Simulation summary

compound	space group	system	method	margin from the conduction edge up to the lowest empty d level by G0W0 from r2SCAN+U [eV]
Y2MnFeO6	P21/c	start: r²SCAN+U	spin-polarised G0W0 from r2SCAN+U	0.00
AgNi2TeO6	P1	start: r²SCAN+U	spin-polarised G0W0 from r2SCAN+U	0.00
tetragonal copper chromite	No. 141	start: r²SCAN+U	spin-polarised G0W0 from r2SCAN+U	0.00